{"formula": "U3O8", "sg": "#162", "xc": "hybrid DFT (HSE06)", "remark": "doubtful", "density of states within about 0.4 eV of the Fermi level [states/eV per atom]": 0.223, "spin polarisation near the Fermi level [%]": 100}
{"formula": "MnPdTe", "sg": "R3m", "xc": "rMS-RPBEl", "density of states within about 0.4 eV of the Fermi level [states/eV per atom]": 0.158, "largest spin moment on one atom [μB]": 4.254}
{"formula": "ordered VW0.5Mo0.5S4", "sg": "#156", "case": "point defect Vac(S)[0] (site 6 of 8), 36-atom supercell", "xc": "r2SCAN+D3(BJ)", "density of states within about 0.4 eV of the Fermi level [states/eV per atom]": 0.163, "spin polarisation near the Fermi level [%]": -51.25, "net spin moment of the cell [μB]": 5.807, "largest spin moment on one atom [μB]": 0.957}
{"formula": "Mg3AuZn8", "sg": "#8", "xc": "DFT (r2SCAN)", "density of states within about 0.4 eV of the Fermi level [states/eV per atom]": 0.220}
{"formula": "Cr2GaC MAX phase", "case": "point defect Cu(Ga), 1 out of 8", "xc": "DFT-PBEsol", "density of states within about 0.4 eV of the Fermi level [states/eV per atom]": 0.846}
{"formula": "Ba5Ga2Al3Sn", "sg": "#187", "case": "point defect Cd(Ga), x_Cd = 12.5%", "xc": "DFT-PBEsol", "remark": "doubtful", "density of states within about 0.4 eV of the Fermi level [states/eV per atom]": 0.458}
{"formula": "Y2VIr3", "sg": "#166", "xc": "DFT-PBEsol", "density of states within about 0.4 eV of the Fermi level [states/eV per atom]": 0.604}
{"formula": "Zr6Ti10PN15", "sg": "#21", "xc": "DFT (r2SCAN)", "density of states within about 0.4 eV of the Fermi level [states/eV per atom]": 0.419}
{"formula": "Ti2TaAg3Al6", "sg": "I4mm", "case": "neutral Ti-on-Ta antisite, 48-atom cell", "xc": "DFT-PBEsol", "density of states within about 0.4 eV of the Fermi level [states/eV per atom]": 0.658}
{"formula": "Co3CuAl4", "sg": "P4/mmm", "case": "neutral Al vacancy (13-fold site), 32-atom cell", "xc": "MS-B86bl", "density of states within about 0.4 eV of the Fermi level [states/eV per atom]": 0.358}
{"formula": "Ca2PtAu", "sg": "#225", "case": "point defect N(i)[0], 32-atom supercell", "xc": "DFT (r2SCAN)", "density of states within about 0.4 eV of the Fermi level [states/eV per atom]": 0.399}
{"formula": "SrRh2O6", "sg": "#162", "xc": "PBEsol+SOC", "remark": "doubtful", "density of states within about 0.4 eV of the Fermi level [states/eV per atom]": 0.755, "largest spin moment on one atom [μB]": 0.104, "largest orbital moment on one atom, in size [μB]": 0.003}
{"formula": "Ba3Sr2In4", "sg": "#164", "case": "point defect K(Sr), 1 out of 8", "xc": "r2SCAN+SOC", "density of states within about 0.4 eV of the Fermi level [states/eV per atom]": 0.735}
{"formula": "In2Se", "sg": "C2/m", "case": "Cd substituting for In (next to 4 In and 2 Se), 1 in 16", "xc": "DFT-PBEsol", "density of states within about 0.4 eV of the Fermi level [states/eV per atom]": 0.239}
{"formula": "AuGa2Se4", "sg": "#111", "case": "point defect Ga(i)[0], 28-atom supercell", "xc": "DFT-PBEsol", "density of states within about 0.4 eV of the Fermi level [states/eV per atom]": 0.227}
{"formula": "Ge8SiC", "sg": "Imm2", "case": "Al substituting for Si, 1 in 5", "xc": "hybrid DFT (HSE06)", "density of states within about 0.4 eV of the Fermi level [states/eV per atom]": 0.081}
{"formula": "TaW3S8", "sg": "#44", "case": "point defect P(S) (site 4 of 4), 1 out of 16", "xc": "GFN1-xTB (tight binding)", "density of states within about 0.4 eV of the Fermi level [states/eV per atom]": 0.334}
{"formula": "ordered Sn0.3Ge0.6Si0.1", "sg": "#8", "case": "point defect Sb(Sn) (site 1 of 3), 1 out of 9", "xc": "DFT (r2SCAN)", "density of states within about 0.4 eV of the Fermi level [states/eV per atom]": 0.186}
{"formula": "L12 TiAl3", "xc": "BEEF-vdW", "density of states within about 0.4 eV of the Fermi level [states/eV per atom]": 0.560}
{"formula": "ordered Ti4InN2Se0.5S0.5", "sg": "#44", "xc": "WC", "density of states within about 0.4 eV of the Fermi level [states/eV per atom]": 0.522}
{"formula": "Ge5Si2C9", "sg": "#1", "xc": "DFT-PBEsol", "density of states within about 0.4 eV of the Fermi level [states/eV per atom]": 0.163}
{"formula": "B3NPAs", "sg": "#8", "case": "point defect V(B)[0] (next to 2 N), 24-atom supercell", "xc": "OFR2", "density of states within about 0.4 eV of the Fermi level [states/eV per atom]": 0.186}
{"formula": "Au5Ag5Al2", "sg": "#12", "case": "point defect Hg(Al), 1 out of 6", "xc": "hybrid DFT (HSE06)", "density of states within about 0.4 eV of the Fermi level [states/eV per atom]": 0.237}
{"formula": "Ti4SiC2S", "sg": "#187", "case": "point defect B(C), 1 out of 8", "xc": "DFT (r2SCAN)", "density of states within about 0.4 eV of the Fermi level [states/eV per atom]": 0.346}